Task: estimate the HISS result for Sc2S (P4/nmm) (+1.5% biaxial strain in the (100) plane).
Answer: density of states within about 0.2 eV of the Fermi energy 0.530 states/eV per atom, strain energy 4.299 meV per atom and direction-averaged in-plane stress σ_ip (positive for tension) 2.246 GPa